Calculated properties

PBEsol predicts that a Cd_Ag center in Zr4Ag (I4/mmm) (site fraction 1/5) has a D(E) averaged from about 0.4 eV below to about 0.4 eV above EF of 0.955 states/eV per atom. rVV10 gives an As_Te center (site 1 of 4) in WSTe (P1) (site fraction 1/8) (remark: doubtful: it relaxed to a cell whose proportions differ from the given one's by over 8%) an energy of substitution of 0.35 eV. r2SCAN+SOC gives a Sb_Ge center (site 5 of 8) in ordered Sn0.1875Si0.3125Ge0.5 (R3m) (site fraction 1/24) (remark: doubtful: it includes the strain energy of another functional's geometry) an energy of substitution of 0.82 eV. rev-vdW-DF2 gives a (110) slab of Ba2MgAu (P4/mmm) (film 5.7 angstroms in thickness) a workfunction of 2.47 eV. HSE06 predicts that the (010) surface of TaMoSi (Ima2) (6.0 Å film) (remark: doubtful: it includes the strain energy of another functional's geometry) has a γ_surf of 3.21 J/m2. r2SCAN predicts that Fe13Ge3 (Pm-3m) has a D(E) averaged from about 0.4 eV below to about 0.4 eV above EF of 0.642 states/eV per atom, a spin polarisation near the Fermi level of -44.18 % and a maximum atom-resolved spin moment of 2.875 μB. PBEsol predicts that the (010) surface of WRuCu2Al6 (Amm2) (4.3 Å film) has a workfunction of 4.30 eV. r2SCAN predicts that a slab model of the (10-10) surface of LaRuZn (thickness: approx. 12 Å, indexing: ordered cell, substitution: Nd for outermost La) has a workfunction of 2.86 eV. GAM gives SrIrNiZn (R3m) a D(E) averaged from about 0.2 eV below to about 0.2 eV above EF of 0.567 states/eV per atom and a mean carrier speed at the Fermi energy of 3.570 10⁵ m/s. r2SCAN gives a (10-10) slab of FeCo3Pd2 (P-3m1) (film 4.5 angstroms in thickness) a D(E) averaged from about 0.2 eV below to about 0.2 eV above EF of 0.755 states/eV per atom, a spin polarisation near the Fermi level of -63.40 % and a maximum atom-resolved spin moment of 3.095 μB. DD-r2SCANH gives Ag2MnSnBr6 (R-3) a maximum atom-resolved spin moment of 4.551 μB. PBEsol predicts that a (010) slab of ordered Mg0.2Cd0.8Se (Cm) (film 8.6 angstroms in thickness) has an E_vac − E_CBM of 4.24 eV. LDA predicts that Ba2HfOS3 (Immm) has a hole effective mass (harmonic mean over directions) of 0.575 m_e. r2SCAN predicts that a (10-10) slab of Au2Cu (P-62m) (film 6.5 angstroms in thickness) has a workfunction of 5.03 eV. r2SCAN+SOC predicts that Zn11CdS2Se10 (R3) (distant pair) (remark: doubtful: it includes the strain energy of another functional's geometry) has a pair binding energy (negative = bound) of 0.050 eV. HSE06 gives Fe4CoSi (P4/mmm) (remark: doubtful: it includes the strain energy of another functional's geometry) a ΔHf of -0.17 eV atom⁻¹. PBEsol predicts that a Ge_O center in 3R-silver gallium oxide (site fraction 1/14) has an energy of substitution of 6.32 eV. r2SCAN+D3(BJ) predicts that a neutral O_i center in In3Ga2AlSb6 (P2) (24-atom cell, chemical potentials of the pure elements) has a defect formation enthalpy ΔHf of -2.23 eV. HISS predicts that ordered AlP0.6Sb0.4 (Imm2) has a computed band gap of 1.65 eV. r2SCAN+rVV10 predicts that a neutral V_Ni center (11-fold site) in LaPdNi4 (Cmmm) (36-atom cell, chemical potentials of the pure elements) has a defect formation enthalpy ΔHf of 0.85 eV. r2SCAN gives a Mn_Hf center in Hf2S (dihafnium sulfide) (P63/mmc) (site fraction 1/16) a lattice constant a of 3.369 angstrom, a cell length c of 11.75 angstrom, a ⟨dNN⟩ (dopant site, 3-fold coordination) of 2.698 angstrom and a relative variation of the volume per atom of -0.652 %. r2SCAN gives a (110) film of MnCoPtGa (about 8 Å thick) a total magnetic moment per atom of 1.37 μB per atom. r2SCAN predicts that CaNb23Au8 (I-4m2) has a lattice constant a of 10.47 angstrom and a cell length c of 10.49 angstrom. OFR2 gives a Mn_Mo center in V2MoCr (Fm-3m) (site fraction 1/8) (remark: doubtful: it includes the strain energy of another functional's geometry) an energy of substitution of -0.44 eV.